DFT results

Crystal; Space group; Case; Theory; Remark; Result
HfSnO4; P2/c; -; HSEsol; -; computed bandgap 5.10 eV
Mg4RhAg; P4/mmm; -; HSE06; -; lowest optical-branch frequency at the BZ center (negative for an imaginary mode) 63.17 cm-1
AgAl; Amm2; -; MGGAC; -; near-Fermi-level density of states (DOS, window half-width ≈ 0.2 eV) 0.217 states/eV per atom
BeZnS2; I-42d; -; DD-r2SCANH; -; computed E_g^dir 4.619 eV
Sr2Y2AgAuSe6; Amm2; -; r2SCAN; -; computed E_g^dir 1.914 eV
MgNiO2; I41/amd; -; HSE06; not the ground state; largest single-site spin moment (m_max) 1.748 Bohr magnetons
PbCd2SeS2; Cm; -; PET-OMAD-S (machine-learned potential); -; ΔH_f -0.49 eV atom⁻¹
LiZrRhSi; F-43m; -; MS2; -; ΔH_f -0.72 eV atom⁻¹
KNiF2Cl2; P4/mmm; on the lattice of KTiF2Cl2; PBEsol; without LO-TO splitting; maximum zone-center phonon frequency (no LO-TO splitting) 378 cm-1
MgScCu2; Fm-3m; -; HSE06; -; ΔH_f -0.20 eV atom⁻¹
MoNiAl2; P4/mmm; -; r2SCAN; -; "near-Fermi-level density of states (DOS, window half-width ≈ 0.2 eV) 0.405 states/eV per atom; mean Fermi velocity ⟨v_F⟩ 3.151 10⁵ m/s"
ScNbCo4; F-43m; +2% biaxial strain in the (110) plane, other dimensions held; PET-OMat-S (machine-learned potential); without LO-TO splitting; maximum zone-center phonon frequency (no LO-TO splitting) 305 cm-1
YInO3; Pna21; on the lattice of BiInO3; PBEsol0; -; computed E_g^dir 4.247 eV
GeSi2; Imma; at 6 GPa; r2SCAN; -; cell volume per atom 19.7 A^3/atom
AuAgSn; F-43m; -; PET-OMAD-S (machine-learned potential); -; cell volume per atom 21.8 A^3/atom
Ge3P4; Fd-3m; -; r2SCAN; -; cell volume per atom 19.3 A^3/atom
AuCu4; I4/m; -; LDA; -; cell volume per atom 12.1 A^3/atom
Al3Ni2; Immm; +2% biaxial strain in the (100) plane; PBEsol; without LO-TO splitting; maximum zone-center phonon frequency (no LO-TO splitting) 338 cm-1
ZnSiAs2; R3m; -; vdW-DF-cx; -; near-Fermi-level density of states (DOS, window half-width ≈ 0.2 eV) 0.130 states/eV per atom
In4Sb3As; Pm-3m; -; PBEsol; -; cell volume per atom 26.3 A^3/atom
Ga2Al2B3P7; I-4m2; -; HSE06; -; computed bandgap 1.42 eV
InGaTe5; I-4; -; PET-OMAD-S (machine-learned potential); -; "isotropic shear modulus μ (Hill approximation) 18.17 GPa; Young's modulus (Voigt–Reuss–Hill average) 43.41 GPa; highest phonon frequency at q = 0 for the cell used in the calculation 204.4 cm-1; formation energy referenced to the I4/m phases of Ga2Te5 and In2Te5 4.860 meV atom⁻¹; ν_H 0.194; polycrystalline P-wave velocity 2.785 km/s"
CdTiSeO6; P312; -; r2SCAN+rVV10; doubtful; direction-averaged hole mass m_h (harmonic mean) 1.976 mₑ
Sr2IrPtCN; F222; -; HSE06; -; cell volume per atom 19.2 A^3/atom